Calculated properties

- the reaction CH2C* → CH2* + C* on Mo(321): r2SCAN+rVV10//rev-vdW-DF2 (remark: not checked against measurements) energy change of the surface reaction, each species adsorbed on its own 0.18 eV
- elementary step cyclo[CH(O)CH2CH2CHCHCH2CH2CH]* + O* -> cyclo[CCH2CH2CH(O)CHCH2CH2CH]* + OH* on the Ru(0001) surface: optB88-vdW//rev-vdW-DF2 (remark: not checked against measurements) energy change of the surface reaction, each species adsorbed on its own 0.29 eV
- SiOCH, modeled as methylated amorphous SiO2 with 2.8 Si-CH3 and 1.4 OH per nm², reaction O-[C3H9Si]* + Si2Cl6 → O-Si(SiCl3)Cl2* + [C3H9Si]Cl at a full inhibitor layer of (dimethylamino)trimethylsilane (bound by SiMe3(NMe2) + H* → SiC3H9* + C2H7N; 0.7 per nm²), supercell area of 1.45 nm²: HSE06-D3(BJ)//r2SCAN+rVV10 (remark: not checked against measurements; one patch of a glass that a learned potential made; the slab may have a lower form) reaction energy to the adsorbed products, relative to the separated reactants -0.76 eV, reaction energy to the fully separated products, referenced to the separated reactants -0.42 eV